Computed values

crystal  symmetry  system  functional  remark  result
the Si adatom on Si-terminated C49 TiSi2(021)  -  ideal cut  r2SCAN + transition-state theory with r2SCAN vibrations  this method missed its lab check on pure metals' adatoms; a lower path may exist; another, rearranged cut of this plane is lower; this ideal face wouldn't be stable in equilibrium  log10 of the defect diffusion coefficient in cm²/s at 300 °C perpendicular to [100] -11.2
Al3YN4  No. 8  C in an interstitial position, alloy with an ordered atomic arrangement  r2SCAN  -  shortest C–N separation, defect charge +4 1.22 angstrom; shortest C–N separation, defect charge +2 1.33 angstrom; shortest C–N separation, defect charge +1 1.23 angstrom; shortest C–N separation, defect charge 0 1.32 angstrom; shortest C–N separation, defect charge -1 1.40 angstrom; shortest C–N separation, defect charge -2 1.50 angstrom
polar orthorhombic (Pca21) HfO2 with Gd on 3.12% of the cation sites and Ta on 3.12% of the cation sites  -  stress-free, one quasi-random Hf30GdTaO64 cell, uniform polarization reversal through the tetragonal structure  LDA  the same calculation in r2SCAN+rVV10 missed its lab check; real films switch at far lower fields  intrinsic coercive field from the maximum slope of the switching path, forward 17.7 MV/cm; intrinsic coercive field from the maximum slope of the switching path, backward 17.8 MV/cm
Cl⁻ coordination to aqueous [Zn(H2O)6]²⁺ forming [ZnCl(H2O)5]⁺ and releasing H2O  -  -  r2SCAN-D4/SMD//B3LYP-D4 with 12 explicit outer waters  the same calculation in ωB97M-V/SMD missed its lab check; the method's mean absolute error on like measurements is 1.9 log units  log₁₀ K_bind (25 °C) 0.5